| Compound | Case | Theory | Density of states within about 0.2 eV of the Fermi level [states/eV per atom] | Mean Fermi velocity [10⁵ m/s] | Energy relative to the unstrained cell [meV/atom] | Mean in-plane stress, positive in tension [GPa] |
|---|---|---|---|---|---|---|
| O1-lithium titanium disulfide | -0.8% biaxial strain in the (11-20) plane | DFT-LDA | 0.469 | 4.040 | 1.091 | -1.382 |